r²SCAN predicts that tetragonal Al3SiSr in I4mm has an average volume per atom of 21.2 Å^3/atom.